Task: estimate the HISS result for a neutral zinc-site vacancy (next to 2 Mg, 1 Ni and 9 Zn) in Zn₁₁NiMg (#2) (26 atoms/cell).
Answer: DOS near EF (about ±0.4 eV) 0.232 states/eV per atom

Task: estimate the DFT-PBEsol result for Al₃Cu₂Ti (#6).
Answer: DOS near EF (about ±0.4 eV) 0.415 states/eV per atom

Task: estimate the r2SCAN+SOC result for a neutral gold-site vacancy (next to 4 Ag and 8 Au) in Ag₂Au₃ (#139) (25 atoms/cell).
Answer: DOS near EF (about ±0.4 eV) 0.252 states/eV per atom

Task: estimate the BEEF-vdW result for Ni₅CoMnFe₅ (#8).
Answer: DOS near EF (about ±0.4 eV) 1.029 states/eV per atom, spin polarization ratio near the Fermi energy -30.82 % and maximum spin magnetic moment on a single atom 2.901 μ_B

Q: What does optB88-vdW give for an indium-on-antimony substitution in PtSr₂NSb (#123) (sublattice concentration 1/6)?
A: The DOS near EF (about ±0.4 eV) is 0.339 states/eV per atom.

Q: What does DFT-PBEsol give for a neutral cobalt-on-iridium antisite (site 1 of 3) in Co₃Ir₅ (#65) (32 atoms/cell)?
A: The DOS near EF (about ±0.4 eV) is 1.336 states/eV per atom, the spin polarization ratio near the Fermi energy is -0.71 %, the total spin magnetic moment of the cell is 11.86 μ_B and the maximum spin magnetic moment on a single atom is 1.275 μ_B.

Q: What does DFT (LDA) give for a neutral arsenic-on-nitrogen antisite (next to 3 Ga and 1 In) in Ga₃InN₂As₂ (#6) (32 atoms/cell)?
A: The DOS near EF (about ±0.4 eV) is 0.089 states/eV per atom.

Q: What does DFT-PBEsol give for CoIr₅NiRu₅ (#44)?
A: The DOS near EF (about ±0.4 eV) is 1.069 states/eV per atom, the spin polarization ratio near the Fermi energy is -3.53 %, the maximum spin magnetic moment on a single atom is 0.697 μ_B and the enthalpy of mixing ΔH_mix from the Immm end members Ru₅Ir₆Co and Ru₅Ni₆Co is 8.824 meV per atom.

Task: estimate the vdW-DF3-opt1 result for an arsenic-on-germanium substitution in Ru₇Sc₄Ge₆ (#229) (sublattice concentration 1/12).
Answer: DOS near EF (about ±0.4 eV) 0.737 states/eV per atom

Task: estimate the DFT-r2SCAN result for Pt substituting for Pd (site 3 of 4) in TiPd9Al2 (P4/mmm) (1 in 36).
Answer: DOS near EF (about ±0.4 eV) 0.590 states/eV per atom

Q: What does DFT (LDA) give for a neutral vanadium-site vacancy (site 1 of 3) in In₂V₃TiC₂ (#156) (32 atoms/cell)?
A: The DOS near EF (about ±0.4 eV) is 0.601 states/eV per atom.

Q: What does DFT-PBEsol give for GaZn₈Ag₄ (#25)?
A: The DOS near EF (about ±0.4 eV) is 0.269 states/eV per atom.

Task: estimate the DFT-r2SCAN result for Sn substituting for Si (site 1 of 2) in Nb3WSi2C6 (P3m1) (1 in 6).
Answer: DOS near EF (about ±0.4 eV) 0.390 states/eV per atom

Task: estimate the LAK result for Pt₂B (#70).
Answer: DOS near EF (about ±0.4 eV) 0.279 states/eV per atom

Task: estimate the DFT-r2SCAN result for NiRh₃Ru₄ (#187).
Answer: DOS near EF (about ±0.4 eV) 1.135 states/eV per atom

Task: estimate the DFT-r2SCAN result for a hafnium-on-zirconium substitution (site 1 of 3) in Ga₂Zr₅C₃ (#12) (sublattice concentration 1/15).
Answer: DOS near EF (about ±0.4 eV) 0.294 states/eV per atom

Task: estimate the optB86b-vdW result for a neutral tungsten-site vacancy (next to 4 Mo, 4 Ni and 4 W) in Ni₂Mo₃W₃ (#99) (32 atoms/cell).
Answer: DOS near EF (about ±0.4 eV) 0.918 states/eV per atom

Q: What does DFT-PBEsol give for Sb substituting for Ti in Ti2AlC MAX phase (P63/mmc) (1 in 16)?
A: The DOS near EF (about ±0.4 eV) is 0.403 states/eV per atom.

Task: estimate the DFT-PBEsol result for Cu₄Sr₄Si₇Ge (#8).
Answer: DOS near EF (about ±0.4 eV) 0.352 states/eV per atom and enthalpy of mixing ΔH_mix from the Cmcm end members SrCuSi₂ and SrCuGe₂ -0.728 meV per atom

Task: estimate the DFT-HSE06 result for InSnAu₄Sb₂Bi₄ (#6) (remark: doubtful: this method may have relaxed the cell to another structure than the given one).
Answer: DOS near EF (about ±0.4 eV) 0.343 states/eV per atom

Q: What does r2SCAN+D3(BJ)-ATM give for Al₄Cu₃ (#166)?
A: The DOS near EF (about ±0.4 eV) is 0.294 states/eV per atom.

Q: What does DFT-PBEsol give for a neutral ytterbium-on-palladium antisite (site 1 of 3) in Pd₄Yb₃ (#148) (28 atoms/cell) (remark: doubtful)?
A: The DOS near EF (about ±0.4 eV) is 6.923 states/eV per atom.

Task: estimate the HISS result for a silver-on-platinum substitution in Cu₆Pt (#166) (sublattice concentration 1/4).
Answer: DOS near EF (about ±0.4 eV) 0.207 states/eV per atom

Task: estimate the DFT (LDA) result for Pt₄Mo₅ (#139).
Answer: DOS near EF (about ±0.4 eV) 0.835 states/eV per atom

Q: What does DFT-r2SCAN give for Ru substituting for Co in Mn2CoGe (F-43m) (1 in 8) (remark: doubtful: the run may have ended in a false, metastable or unconverged electronic or spin state)?
A: The DOS near EF (about ±0.4 eV) is 0.528 states/eV per atom, the spin polarization ratio near the Fermi energy is 1.40 %, the total spin magnetic moment of the cell is 55.25 μ_B and the maximum spin magnetic moment on a single atom is 3.697 μ_B.

Q: What does BEEF-vdW give for a mercury-on-aluminum substitution (site 1 of 2) in Zr₂Al₄C₅ (#166) (with 25% mercury)?
A: The DOS near EF (about ±0.4 eV) is 0.208 states/eV per atom.

Q: What does rVV10 give for a scandium-on-zirconium substitution (site 1 of 2) in TiZr₂HfSe₈ (#156) (sublattice concentration 1/8)?
A: The DOS near EF (about ±0.4 eV) is 0.232 states/eV per atom.

Task: estimate the r2SCAN+D3(BJ)+SOC result for the neutral antimony self-interstitial in Ti₂SbTe₂ (#166) (35 atoms/cell).
Answer: DOS near EF (about ±0.4 eV) 0.703 states/eV per atom

Task: estimate the DFT-PBEsol result for a zirconium-on-yttrium substitution in ScY₄Se₄ (#87) (sublattice concentration 1/16).
Answer: DOS near EF (about ±0.4 eV) 0.613 states/eV per atom

Task: estimate the DFT-r2SCAN result for a molybdenum-on-tungsten substitution in WCo₂Si₂ (#139) (sublattice concentration 1/5).
Answer: DOS near EF (about ±0.4 eV) 0.654 states/eV per atom

Task: estimate the vdW-DF2 result for Ga substituting for Al in HfFePtAl (F-43m) (1 in 8).
Answer: DOS near EF (about ±0.4 eV) 0.463 states/eV per atom, spin polarization ratio near the Fermi energy 57.21 %, total spin magnetic moment of the cell 7.944 μ_B and maximum spin magnetic moment on a single atom 1.088 μ_B

Q: What does DFT-r2SCAN give for a tantalum-on-niobium substitution (8-fold site) in MoNb₅Ti₂ (#139) (with 4% tantalum)?
A: The DOS near EF (about ±0.4 eV) is 1.387 states/eV per atom.